r²SCAN+rVV10 predicts that Cs4RbTh10Ga24 (Pmm2) has a V/N of 29 Å³ per atom.
DFT-r2SCAN predicts that a neutral N vacancy in GdWN3 (Pna21) has a net moment change per monovacancy (ΔM_vac) of 0.10 Bohr magnetons.
an optimally tuned hybrid (PBE-based) gives thortveitite-type Mg2As2O7 (C2/m) a tuned SR EXX fraction of 32.1 % and a spread Ω of the Wannier function used in the optimal tuning of 0.84 Å².
DFT-HSE06 gives Ga2HfO5 (Cmcm) a calculated minimum direct energy gap of 5.23 eV.
DFT-r2SCAN gives SrO (P6_3/mmc) an electron effective mass m* of 0.75 mₑ. Experimentally, SrO (Fm-3m) has an electron mass of 0.77 m_e (polaron, Hall mobility).
r²SCAN+rVV10 gives Ag2S5 (C2) a modulus of rigidity of 14 GPa and an E of 37 GPa.
DFT-r2SCAN predicts that Ba8RuTa15O48 (P312) has a D_calc of 6.92 g/cc, a formation energy with respect to competing phases of 20 meV per atom and an E_coh per atom of 7.03 eV per atom.
DFT-r2SCAN predicts that a (01-15) slab of Ga4Ti7O16 (R-3m) has an electron work function of 4.4 eV.
DFT-r2SCAN gives CaTi2O5 (Cmcm) a net spin moment of 0.0 μB/atom.
r²SCAN+D4 predicts that AgHf2Te2 (I4/mmm) has a D_calc of 9.86 g/cc and a Fermi-level density of states of 0.293 per eV per atom.
r²SCANh predicts that RaCa7W7MoO32 (C2) has a D_calc of 6.14 g/cc and a formation energy with respect to competing phases of 24 meV per atom.
r²SCAN+rVV10 predicts that CsSc4Zr3N8 (P-6m2) has an E_form of -1.9 eV per atom.
DFT-r2SCAN predicts that SiOS (C2) has a modulus of rigidity of 14 GPa and an E of 30 GPa.
DFT-r2SCAN predicts that a (0001) slab of Cs3Sc8Zr4O8N8 (P321) has an electron work function of 2.1 eV.
r²SCAN+U+rVV10 predicts that TiV2O7 (C2/c) has an E_form of -2.6 eV per atom.
DFT-HSE06 predicts that Ba3BiAs (P21/c) has a calculated minimum direct energy gap of 1.02 eV and a calculated SOC-corrected band gap of 0.84 eV.
DFT-HSE06 gives M-fergusonite PrNbO4 (remark: 4f levels left out) a calculated minimum direct energy gap of 5.36 eV.
DFT-r2SCAN predicts that Ba11PbBi8Te4O36 (P1) has a V/N of 16 Å³ per atom.
DFT-r2SCAN predicts that Mg4Co7Ge (P-3m1) has a V/N of 14 Å³ per atom.
DFT-PBEsol gives a (12-31) slab of V3Se4 (P6_3/m) a surface energy σ of 0.8 J/m2.
DFT-r2SCAN predicts that Na2Pb2TeSe2 (R-3m) has an E_form of -0.9 eV per atom.
DFT-r2SCAN gives AgAlTe2 (I-42d) an E_form of -0.4 eV per atom.
DFT-r2SCAN gives Fe4CoGa4 (I4/mmm) a compression modulus of 140 GPa.
r²SCAN+rVV10 gives Li4In6Se11 (C2) a D_calc of 4.71 g/cc, a formation energy with respect to competing phases of 16 meV per atom and an E_coh per atom of 3.41 eV per atom.